Computed values

Ru (Fm-3m), in biaxial tension in (100), equal strains in the plane, free along its normal / r2SCAN (remark: run without spin, though a magnetic state lies lower at the highest stress; past the first instability in r2SCAN) / in-plane normal stress along [010] at maximum stress (tension positive): 35.0 GPa / in-plane normal stress component orthogonal to [010] at the stress maximum (positive if tensile): 35.0 GPa / smallest ruthenium–ruthenium separation at maximum stress between atoms that were neighbours at zero strain: 2.71 Å / d_max(Ru–Ru) at peak stress over the neighbour pairs of the undeformed lattice: 2.98 Å